According to r2SCAN+rVV10, the reaction O-H* + O-SiH3* → (O)2SiH2* + H2 (later ligand exchange; following O-H* + SiH3(NiPr2) → O-SiH3* + HNiPr2; the grafted Si is bonded to one O of the surface) on Si(100)-(2×1) with one Si–OH and one Si–H on every dimer (same-side OH ordering along the row) (A<sub>cell</sub> = 1.18 nm²) has a μ<sub>z</sub>(TS) − μ<sub>z</sub>(initial surface) per cell with z pointing out of the surface of -0.17 e Å, a Hirshfeld (stockholder) charge of the reacting O atom in the transition structure of -0.22 e and a Hirshfeld (stockholder) charge of the reacting Si atom in the transition structure of 0.37 e.